DFT results

According to r²SCAN, Mg3RhZn intermetallic [Pmmn] (remark: metallic, and in good metals electrons carry most of the heat) has a K/G of 4.37, a longitudinal sound velocity of 4.42 km/s, a transverse speed of sound of 1.85 km/s, an average elastic wave velocity vm of 2.09 km/s, a Debye temperature θD of 237 K and a minimum lattice thermal conductivity κ_min of 0.66 W/(m·K).

At the r²SCAN level, Y8P3NSe4 [R-3m] shows a formation energy per atom of -1.98 eV atom⁻¹.

According to r2SCAN+SOC, C4H7ONICl [P-1] has a spin splitting ΔEVB of 0.00 meV, a valence-band spin-splitting strength αv of 0.00 eV Å, a magnitude of the conduction-band spin splitting of 0.00 meV and a k-linear conduction-band spin-splitting coefficient of 0.00 eV Å.

According to HSE, BaNb10SiO19 [P63] has a calculated band-gap energy of 1.20 eV.

At the r²SCAN level, Rb2GdInO4 [P-3m1] shows an occupation n_4p per Rb atom of 5.9, a barycentre of the filled part of the Rb 4p band referenced to the valence band edge Ev of -10.21 eV, an occupation n_5d per Gd atom of 1.3, a barycentre of the filled part of the Gd 5d band referenced to the valence band edge Ev of -1.86 eV, an occupation n_4f per Gd atom of 7.1 and a barycentre of the filled part of the Gd 4f band referenced to the valence band edge Ev of -1.88 eV.

According to r²SCAN, SrIn5Ga2 intermetallic [Immm] has a N(EF) of 0.34 per eV per atom.

At the HSE level, Na2TlGdI6 (sodium thallium gadolinium iodide) [C2] shows a calculated lowest direct bandgap of 3.93 eV and a calculated band gap in the presence of spin-orbit coupling of 3.41 eV.

At the r²SCAN level, CoNi7 intermetallic [P-6m2] shows an EFG tensor eigenvalue Vzz for Co of -0.46 ×10²¹ V/m², an asymmetry parameter η of the Co EFG tensor of 0.00, a magnitude of CQ(Co) of 4.69 MHz and a highest Co NQR frequency of 1.01 MHz.